Computed values

Hf5Pt2In4 (Pnma)
functional: r2SCAN meta-GGA
net spin moment: 0.00 Bohr magnetons per atom

LiIn2N2 (P63/mmc)
functional: r2SCAN meta-GGA
bulk modulus: 107 GPa

BiScSiO5 (10-1) (P21/c)
functional: r2SCAN meta-GGA
E_surf: 1.00 J/m2

Mo7TcGe8Si8 (I4mm)
functional: r2SCAN meta-GGA
theoretical density: 7.70 g cm⁻³
energy relative to competing phases: 54 meV per atom
crystal binding energy relative to isolated atoms: 5.02 eV/atom
electronic DOS g(E_F): 0.19 per eV per atom

LaCo2B2 (I4/mmm)
functional: r2SCAN meta-GGA
enthalpy of formation: -0.44 eV/atom

Sc5HfN5 (C2/m)
functional: r2SCAN+rVV10
enthalpy of formation: -2.04 eV/atom

SnGe2Si2 (C2)
functional: r2SCAN+rVV10
cell volume per atom: 23.5 Å^3/atom

ScGeSe3 (R-3)
functional: HSE06+D3
net spin moment: 0.00 Bohr magnetons per atom

Mg2Sn3O8 (P-1)
functional: DD-RSH-CAM with spin-orbit coupling
calculated E_g^dir − E_g (DD-RSH-CAM): 0.09 eV

CaBe8N6 (I-4)
functional: r2SCAN meta-GGA
enthalpy of formation: -1.02 eV/atom

Fe13Si3 (Pm-3m)
functional: r2SCAN meta-GGA
cell volume per atom: 11.3 Å^3/atom

LiCu3I4 (Pnma)
functional: HSE06+D3
calculated minimum direct energy gap: 3.20 eV
calculated band gap with SOC: 2.98 eV
theoretical density: 5.44 g cm⁻³
energy relative to competing phases: 36 meV per atom

La2SmO3I3 (Cmme)
functional: r2SCAN meta-GGA
cell volume per atom: 27.0 Å^3/atom

RbTiO3 (C2/m), (001) surface
functional: r2SCAN meta-GGA
IP: 4.27 eV

Ba4HfTiSe4S4 (Cmmm)
functional: r2SCAN meta-GGA
enthalpy of formation: -2.13 eV/atom

Bi4Ti3O12 (I4/mmm)
functional: r2SCAN meta-GGA
theoretical density: 8.18 g cm⁻³
energy relative to competing phases: 58 meV per atom
crystal binding energy relative to isolated atoms: 5.25 eV/atom
experiment: density = 7.96 g/cm³ (tetragonal)

Ba3Sr3Lu2Ir2O12 (10-10) (R32)
functional: r2SCAN meta-GGA
E_surf: 1.30 J/m2

Nd4Ti26N39 (C2/m)
functional: r2SCAN meta-GGA
bulk modulus: 172 GPa

GdIr3Sn2 (P6mm)
functional: r2SCAN meta-GGA
bulk modulus: 149 GPa

Ba4AcIn2SnO10 (P4/mmm)
functional: DFT (PBEsol)
cell volume per atom: 16.8 Å^3/atom

ReTe3 (I4mm)
functional: r2SCAN+rVV10
bulk modulus: 22 GPa

TiTaAl2 (I4/mmm), (213) surface
functional: r2SCAN meta-GGA
work function φ: 4.09 eV

Na2ZnB2O5 (P-1)
functional: HSE06 hybrid DFT
calculated bandgap: 5.44 eV

CaPd2As2 (Pccn)
functional: r2SCAN meta-GGA
enthalpy of formation: -0.80 eV/atom